DFT results

protolytic elimination of HBr from SiBr₄ + CH₃OH to form SiBr₃OCH₃ in the gas phase by CCSD(T)//ωB97X-D3(BJ) (remark: the same calculation in ωB97M-V missed its lab check on activation energies; its basis overbinds saddles with such heavy atoms, so the barrier is probably too low) -> activation enthalpy at 298 K (from separated reactants, singlet path) 60.9 kJ/mol
a-Ta₂O₅ (4.7 OH/nm²), reaction O-H* + Hf(MeCp)2Me2 → O-Hf(MeCp)Me2* + MeCpH (Hf(MeCp)2Me2 = dimethylbis(methylcyclopentadienyl)hafnium), 1.27 nm² cell by r2SCAN+rVV10 (remark: this method missed its lab check on barriers; one patch of a glass that a learned potential made; the slab has a lower form) -> activation barrier (from the adsorbed state) 1.33 eV, transition-state energy (relative to the separated reactants) -0.12 eV